Calculated properties

InF3 bulk [R-3c], etch reaction InF3(s) + 3 CF3COOH(g) → In(CF3COO)3(g) + 3 HF(g) by RPBE//r²SCAN+rVV10 (remark: only r2SCAN+rVV10 has a lab check's verdict) => overall reaction energy per removed atom 1.21 eV
monoclinic zirconium(IV) oxide, Pt_Zr, overall spin moment 0 μB when the defect charge is -2, 1 μB when it is -3 by DFT-HSE06 (remark: one charge is never the lowest (negative U); from an extrapolated curve; such barriers missed their lab check, and real ones can be far lower) => Marcus barrier height for electron trapping at the defect with charge -2 0.24 eV
corundum (aluminum(III) oxide), (Hf_Al + Ge_Al) complex, charge -1, spin 1/2, about C3 symmetry, nucleus: O with 4 Al at 1.81 to 2.02 Å, 4.2 Å from the atom with the most spin, mean of 3 alike by DFT-HSE06 (remark: the sign means little, as η is near 1) => CQ(¹⁷O) 2.17 MHz, EFG asymmetry (Vxx − Vyy)/Vzz 0.99
ferroelectric LiNbO3 [R3c], Re on Li's site by DD-RSH-CAM (remark: a charge may not be stable) => ZPL (e⁻ capture at q = +4) 3.14 eV, relaxation energy for electron capture in charge state +4 1.19 eV, ⟨ħω⟩ (e⁻ capture, initial q = +4) 82 meV, lower bound on the HR factor for electron capture at charge +4 14.5, classical barrier for electron capture by multiphonon emission at a center of charge +4 0.79 eV, emission peak energy for radiative electron capture in charge state +4 1.95 eV
fluorinated anatase TiO2(101), with 5.2 terminal F and 5.2 bridging F per nm², O atom (bonded to H and C, and to Ti of the surface; donating an H bond to F) of intact adsorbed EtOH, coverage 0.86 per nm² by PBEsol ΔSCF on r²SCAN+rVV10 geometries (remark: not checked against measurements) => O 1s core-electron binding-energy shift with respect to O bonded to H and C in gaseous C2H5OH 0.69 eV
amorphous oxide of Ga and Zn in the atomic ratio 1:2, O vacancy holding one H (charge 0; as H on metal; the missing O was bonded to 2 Ga and 1 Zn; nearest metals Ga at 1.7 Å, Ga at 2.0 Å, Zn at 2.1 Å, Zn at 2.5 Å and Zn at 3.4 Å) by DFT-HSE06 (remark: not checked against measurements; a learned potential made the glass) => energy of charge state q minus the mean energy of states q−1 and q+1 (q is never stable when positive) 1.13 eV
GaF3(01-12), fivefold site, ligand transfer F* + SiCl4 → Cl* + SiFCl3, which hands Cl to a top Ga atom (originally bonded to 5 F; already with 2 Cl in place of as many F), A = 2.01 nm² per surface cell by HSE06-D3(BJ)//r²SCAN+rVV10 (remark: not checked against measurements; other bonds change too) => E(adsorbed products) − E(separated reactants) -0.90 eV
quartz (silicon(IV) oxide) [P3221], (Li_i + Al_Si) complex, charge -1, spin 1/2, about C1 symmetry, nucleus: Si with 4 O at 1.63 to 1.70 Å and 1 Li at 2.62 Å, 2.65 Å from the atom with the most spin by r²SCAN on HSE06 geometries (remark: this charge is never the stable one; the isotropic part lacks core polarization) => ²⁹Si a_iso -109 MHz, ²⁹Si anisotropic hyperfine parameter b (with A∥ = a + 2b) -13.2 MHz
cleavage of adsorbed CH3NC(CH3)(O)NCH3 into a surface-bound N,N'-dimethylacetamidinate ligand and one oxygen adatom on Co(0001), Me-amd: N,N'-dimethylacetamidinate by optB88-vdW//rev-vdW-DF2 (remark: the same calculation in rev-vdW-DF2 missed its lab check) => transition-state energy relative to the adsorbed reactant 0.16 eV
zircon-type hafnium(IV) silicate, (H_i + Al_Si) complex, charge +1, spin 1/2, about C1 symmetry, nucleus: Si with 4 O at 1.62 to 1.63 Å, 3.43 Å from the atom with the most spin by PBEsol on HSE06 geometries => local spin population from Voronoi analysis -0.001 electrons
N on Si's site near the interface of SiO2 on Si(001) (model 3), Si side of interface 1, d = 3.9 Å by DFT-HSE06 (remark: one site in one model; shallow levels aren't counted) => charge state of lowest formation energy with EF at the silicon valence band edge 0.00 e, q(EF = EC), Si -1 e
AlAs (F-43m) with Ge on 3.12% of the As sites (6.8×10²⁰ cm⁻³), periodic array of neutral dopants, at the undoped r2SCAN lattice, no spin-orbit coupling by LAK on r²SCAN geometries (remark: not checked against measurements) => energy difference between the valence band edge and the Fermi level (Ev − EF) 0.112 eV, energy difference between the conduction band edge and the Fermi level (Ec − EF) 2.123 eV
monoclinic hafnium(IV) oxide [P21/c], (N_O + N_O) complex, global-minimum configuration found for each charge state by DD-r²SCAN (remark: the spin is unsure; the supercell may bias an open shell's anisotropy; not checked against measurements) => change in formation energy per unit tensile biaxial strain in the (001) plane for charge state +2 with the Fermi level at the valence band maximum -56 meV/%, formation energy change per unit tensile strain under [100] uniaxial stress, q = +2, EF at the valence band maximum 13 meV/%
non-crystalline In–Ga–Zn oxide with [In]:[Ga]:[Zn] = 3:2:1, Ga atom (bonded to 4 O; 3.77 Å from the defect) at interstitial H (charge -1; as a hydroxyl; nearest metals Ga at 2.6 Å, In at 2.7 Å, In at 2.8 Å, In at 3.0 Å and In at 3.4 Å) by DFT-r2SCAN (remark: not checked against measurements; a learned potential made the glass; it may ionize in a larger cell; metals trap two of the electrons, and in HSE06 such forms are almost never as stable as charge +1; without the cell's charged background, about 0.2 eV higher per unit of positive charge; with the core hole its sign may differ) => Ga 1s XPS binding energy shift (initial-state approximation) referenced to the mean of all Ga sites in the defect-free film -0.27 eV, Ga 1s binding energy shift in the initial-state approximation, relative to the same atom without the defect -0.18 eV
amorphous oxide of Ga and Zn in the atomic ratio 2:1, Ga atom (neighbours O at 1.81, 1.81, 1.82 and 2.00 Å; nearest metal Ga at 2.76 Å; 2.07 Å from the defect) at an O vacancy (charge +2; the missing O was bonded to 2 Ga and 1 Zn; nearest metals Ga at 2.1 Å, Zn at 2.1 Å, Ga at 2.5 Å, Zn at 2.8 Å and Ga at 3.1 Å) by DFT-r2SCAN (remark: not checked against measurements; a learned potential made the glass; includes a lasting rearrangement of the glass; without the cell's charged background, about 0.2 eV higher per unit of positive charge; with the core hole its sign may differ) => Ga 1s XPS binding energy shift (initial-state approximation) referenced to the mean of all Ga sites in the defect-free film 0.41 eV, Ga 1s binding energy shift in the initial-state approximation, relative to the same atom without the defect 0.59 eV
aqueous cleavage of the Si-O bond of SiF-O at a bridgehead of the cage Si(OSiH2O)3SiH (a cluster model of SiO2) by F⁻, with 3 extra explicit water molecules and 1 M etchant, via an associative route by ωB97M-V/SMD//B3LYP-D4 (remark: this method missed its lab check) => ΔG‡ at 25 °C (maximum rise in G from the reactants or any prior minimum) 49.0 kJ mol⁻¹, per-bond log10 TST rate (rate in s⁻¹) for 1 M etchant at T = 25 °C 4.2, dilute-limit log k at 25 °C (k = second-order Eyring rate constant per bond in M⁻¹ s⁻¹) 4.2
Mo at the coincidence interface of Ru(0001) with N-terminated WC-type TaN(0001), substituting on the most compressed Ru site, one solute atom per 1.01 nm², matched at 16:13 surface cells, rotated by 13.9°, TaN strained by 2.2% and 2.2% by DFT-r2SCAN (remark: not checked against measurements; an idealized interface, with no sites tried inside the TaN) => segregation energy relative to a substitutional site in bulk Ru (negative = favorable segregation) -0.74 eV
gaseous WO(NH2), name: amidooxotungsten by binary-encounter-Bethe (BEB) theory on G0W0 levels//ωB97X-D3(BJ) (remark: not checked against measurements) => σ_ion (total, electron impact, 10 eV) 0.423 Å², σ_ion (total, electron impact, 12 eV) 1.08 Å², σ_ion (total, electron impact, 15 eV) 2.50 Å², σ_ion (total, electron impact, 20 eV) 4.73 Å², σ_ion (total, electron impact, 30 eV) 7.53 Å², σ_ion (total, electron impact, 50 eV) 9.71 Å²
initially bare GaN(10-10), after replacing 2 N by 3 O at 6.1 places per nm², A = 0.99 nm² per surface cell by r²SCAN+rVV10 => Q_Bader (mean, before modification) of surface Ga that ends up bonded to 1 added O 1.64 e, ⟨q_Bader⟩ after modification, surface Ga coordinated by 1 added O 1.74 e, dbb(Ga–N), mean over intact back bonds, before modification, surface Ga bonded to 1 added O 1.931 Å, mean bond distance from surface Ga carrying 1 added O to its back-bonded N neighbours, intact bonds, after modification 1.941 Å
gas-phase proton-transfer reaction RuH2Cl2 + H2 → RuH3Cl + HCl by PW6B95-D3(BJ) on a saddle from the learned potential OrbMol-v2 (remark: not checked against measurements; DFT didn't confirm this saddle) => E(TS) − E(separated reactants), triplet path 184.0 kJ mol⁻¹
molybdenum (Mo) [Im-3m], Sb randomly substituted for Mo, defect-to-lattice-site ratio 12.0:100 by DFT-PBEsol => root mean square deviation (RMSD) of atomic positions from the lattice sites 0.09 Å, largest principal strain against the equal-volume perfect lattice in any cell, good to 2 points 0.3 %
amorphous Ta2O5 with 4.7 OH per nm², C atom (in C9H24N3Zr; bonded to 3 H and C; one of 3 alike) of the adsorbed product of the step O-H* + Zr(NEtMe)4 → O-Zr(NEtMe)3* + HNEtMe, coverage 0.79 per nm² by r²SCAN on r²SCAN+rVV10 geometries (remark: one small patch, and a learned potential made the glass; the surface is metastable, as it has a lower form; the product may have lower forms) => net Bader charge of the carbon atom in the ground state -0.04 e, q_Bader(C) with the core hole (hole charge included) -1.14 e, increase in the adsorbate's Bader electron population with the core hole (an overestimate of the charge transfer) 0.07, max–min spread in initial-state C 1s chemical shifts among like atoms 0.39 eV
the aqueous oxidation of the Si-Si bond of SiH2(SiH3)-SiH3 (a cluster model of silicon) by HO2⁻, no further explicit waters, etchant at 1 mol/L, an alternative to the lowest path found, multistep oxidation by DLPNO-CCSD(T)/CBS//B3LYP-D4 plus ωB97M-V/SMD solvation (remark: this method missed its lab check; rough, as a constrained structure stands in for a saddle; with so few waters the barrier may be far off) => ΔG‡ at 25 °C (maximum rise in G from the reactants or any prior minimum) 31.1 kJ mol⁻¹
interstitial In in amorphous La2O3, q = 0, average of the lowest-energy sites of the cells by PBEsol on r²SCAN geometries (remark: not checked against measurements; a learned potential made the glass; the glass settled further in some cells; charge or spin leaves the guest in some cells; this method may prefer other sites) => solution energy relative to bulk In 0.64 eV, solution energy referenced to the isolated In atom -2.08 eV
amorphous oxide of In and Zn in the atomic ratio 1:1, O atom (of a hydroxyl; neighbours In at 2.26 Å (which has 5 O), In at 2.27 Å (6 O), In at 2.37 Å (6 O); H at 0.978 Å; 0.98 Å from the defect) at interstitial H (charge +1; as a hydroxyl; nearest metals In at 2.6 Å, In at 2.7 Å, In at 2.7 Å, In at 2.8 Å and In at 2.9 Å) by DFT-r2SCAN (remark: such values missed their lab check; a learned potential made the glass) => ¹⁷O quadrupolar coupling constant C_Q -5.44 MHz, electric-field-gradient (EFG) asymmetry η 0.44
amorphous oxide of In and Zn in the atomic ratio 5:1, In atom (bonded to 5 O; 3.69 Å from the defect) at an O vacancy holding one H (charge +1; as H on metal; the missing O was bonded to 3 In; nearest metals In at 1.9 Å, In at 2.0 Å, In at 2.1 Å, In at 3.6 Å and In at 3.7 Å) by DFT-r2SCAN (remark: not checked against measurements; a learned potential made the glass; without the cell's charged background, about 0.2 eV higher per unit of positive charge; with the core hole its sign may differ) => In 1s XPS binding energy shift (initial-state approximation) referenced to the mean of all In sites in the defect-free film -0.29 eV, In 1s binding energy shift in the initial-state approximation, relative to the same atom without the defect 0.06 eV
clean MgO(100) slab, surface Mg atom (bonded to 3 O, and to C of the adsorbate; 0.5 Å above the adsorbate-free surface's top heavy atom) beside the adsorbed product of the step AlMe3 → AlMe2* + Me*, 0.71 nm⁻² coverage by r²SCAN on r²SCAN+rVV10 geometries (remark: the product may have lower forms) => net Bader charge of the magnesium atom in the ground state 1.66 e, q_Bader(Mg) with the core hole (hole charge included) 2.15 e
the reactant complex of the gas-phase oxidative addition W(CO)5 + PH3 → WH(PH2)(CO)5, singlet by ωB97M-V//ωB97X-D3(BJ) (remark: not checked against measurements) => H(298 K) − ΣH(free reactants, 298 K) -155.5 kJ mol⁻¹
isolated Mo adatom on Al(111) with 25% Zn in the top layer by r²SCAN+rVV10 (remark: a lower site may have been missed; functionals disagree on its spin; the added element's arrangement is assumed) => shortest distance to an Al atom at the transition state of the lowest-barrier hop 2.50 Å, adatom height at the transition state of the easiest hop, relative to the clean surface's outermost atom 1.69 Å, absolute value of the Hirshfeld-projected spin moment on the adatom, easiest-hop TS 3.03 μB
reaction Hf(CH3O)(MeCp)2(CH3)* → Hf(CH3O)(MeCp)(CH3)* + (MeCp)* on Si-terminated HfSi(210) (axes b < c < a) by harmonic transition-state theory on r²SCAN+rVV10//rev-vdW-DF2 (remark: the same calculation in rev-vdW-DF2 missed its lab check on barriers; DFT didn't follow the whole path) => log10(kf/s⁻¹) at 200 °C 4.3, log10(kf/s⁻¹) at 300 °C 6.1, log10(kf/s⁻¹) at 400 °C 7.4, log10 of the site-normalized backward rate constant in s⁻¹ at unit coverages, 300 °C -5.9, log10 of the reactive sticking probability at 300 °C 0.0
gas-phase ligand-exchange reaction Ta(C2H5)(CH3)3Cl + Zn(C2H5)2 → Ta(C2H5)2(CH3)3 + Zn(C2H5)Cl by transition-state theory with Eckart tunneling on PW6B95-D3(BJ)//ωB97X-D3(BJ) (remark: not checked against measurements) => log10 of the high-pressure-limit rate constant (cm³ molecule⁻¹ s⁻¹) at 100 °C -20.2, log10 of the high-pressure-limit rate constant (cm³ molecule⁻¹ s⁻¹) at 200 °C -19.9, log10 of the high-pressure-limit rate constant (cm³ molecule⁻¹ s⁻¹) at 300 °C -19.6, log10 of the high-pressure-limit rate constant (cm³ molecule⁻¹ s⁻¹) at 400 °C -19.3
amorphous Ga-Zn oxide (Ga:Zn = 1:1), Zn atom (neighbours O at 1.86, 2.02, 2.16 and 2.18 Å; nearest metal Zn at 2.87 Å; 2.42 Å from the defect) at an O vacancy (charge +2; the missing O was bonded to 1 Ga and 2 Zn; nearest metals Zn at 1.9 Å, Ga at 2.4 Å, Zn at 2.4 Å, Ga at 2.7 Å and Zn at 2.8 Å) by DFT-r2SCAN (remark: such values missed their lab check; a learned potential made the glass; the sign means little, as η is near 1) => ⁶⁷Zn quadrupolar coupling constant C_Q 38.8 MHz, electric-field-gradient (EFG) asymmetry η 0.91